The (110) surface of Cu2NiSn (F-43m) was studied in DFT-r2SCAN (remark: on (110), next to Cu and Ni), where its EFS(H₂ dissociation, adjacent fragments, r²SCAN) equals -0.50 eV.

N₁₈W (112̄1) (P3̄) was studied in r2SCAN+rVV10 (remark: perhaps lowered by a distortion), where its surface formation energy equals 0.14 J/m^2.

Within PBE0, F₃₂LiPa₄Tl₁₁ (Cm) is found to have a total magnetic moment per atom of 0.00 μB per atom.

ordered Sn₀.₅Ge₀.₅Te (112̄0) (R3m) was studied in DFT-r2SCAN, where its surface formation energy equals 0.29 J/m^2.